| Formula | Symmetry | System | Functional | Remark | Result |
|---|---|---|---|---|---|
| Y6C2NTe3 | C2/m | - | PET-OMAD-S (machine-learned potential) | - | lowest optical phonon at the zone centre (negative if imaginary) 89.63 cm⁻¹ |
| θ-Al2Cu | - | point defect Sb_Al, 6.25% Sb | r²SCAN+SOC | - | density of states within about 0.4 eV of the Fermi level 0.286 states/eV per atom |
| LaPdGaAl | R3m | - | PET-OMAD-S (machine-learned potential) | - | volume 21.0 Å³/atom |
| Sc6In2O | Fm-3m, cubic | neutral point defect In_i, 36-atom cell, from the pure elements | LDA | doubtful: it includes the strain energy of another functional's geometry | formation energy 1.80 eV |
| Ba2FeNbO6 (barium ferroniobate) | P4/mmm, tetragonal | point defect Hf_Nb, 1 in 4 | HSE06 | not the ground state; doubtful | net spin moment of the cell 19 μB |
| CoV | Pm-3m | - | PBEsol | - | magnetic moment 0.91 μB/atom |
| TiTa2NbC4 | I-4m2, tetragonal | (100)-oriented surface, 11.0 Å film | HSE12s | - | calculated band gap 0.00 eV |
| MgAg2SiS4 | I-42m, tetragonal | (100)-oriented surface, 11.0 Å film | MACE-MPA-0+D3(BJ) (machine-learned potential) | - | surface energy 0.90 J/m2 |